With B3LYP-D4/C-PCM with 12 explicit outer waters, we obtain for aqueous [Ga(C6H5O2)(H2O)4]²⁺ (octahedral, singlet, ligand bound by 1 phenolic O and 1 phenolic OH, protonated at coordinated phenolic O; ligand, in any protonation state: catecholate) a mean bond length from Ga to the ligand's phenolic O of 1.925 Å, a mean bond length from Ga to the ligand's phenolic OH of 2.050 Å, an average Ga–O_w bond distance of 2.010 angstrom, a count of donated hydrogen bonds to outer-sphere water of 9 and a no. of H-bonds accepted from outer H₂O of 3.